First-principles data

Hg4Cr2As3I3 [No. 6], +1.5% (100) biaxial strain, out-of-plane dimension fixed by DFT-PBEsol → density of states within about 0.4 eV of the Fermi energy 0.245 states/eV per atom, degree of spin polarisation around EF 72.01 %, largest on-site spin moment 3.777 μB, ΔE vs. the undeformed cell 2.399 meV/atom, average in-plane stress (tensile positive) 0.938 GPa
WVO4 [No. 65], alternating spin-up and spin-down (110) planes by vdW-DF2 → density of states within about 0.4 eV of the Fermi energy 0.503 states/eV per atom, largest on-site spin moment 1.738 μB, energy relative to the ferromagnetically initialized configuration -15.09 meV per V atom
BaMg14Ga [No. 38] by DFT-r2SCAN → density of states within about 0.4 eV of the Fermi energy 0.451 states/eV per atom
simple cubic silicon by LDA+SOC (remark: doubtful) → density of states within about 0.4 eV of the Fermi energy 0.440 states/eV per atom